Simulation summary

## Ba$_{3}$TeSe$_{2}$ in P$\bar{3}$m1
r2SCAN+rVV10 shifted to the HSE06 gap results
long-wavelength refractive index: 2.25
ion-clamped dielectric constant: 5.05
refractive index at 589 nm: 2.41
optical anisotropy Δn in the long-wavelength limit: 0.005
refractive-index anisotropy at 589 nm: 0.001
photon energy hν at the 1 per micron onset of direct absorption: 2.75 eV